Simulation summary

Formula  Space group  Case  Functional  Result
HfZrSi  P4/nmm, #129  -  HSE06  elastic constant C33 307.1 GPa; elastic constant C44 83.45 GPa; Poisson's ratio (Hill average) 0.286
Nb$_{4}$B$_{2}$SnTe  P-6m2, #187  +2.4% uniaxial strain along [11-20]  r²SCAN  volume 16.9 Å³/atom
Au2In  Cmc21  -  r2SCAN+SOC  density of states within about 0.2 eV of the Fermi level 0.257 states/eV per atom
ZnV$_{2}$N$_{4}$  Fd-3m, #227  -  v2-sregTM  calculated band gap 0.00 eV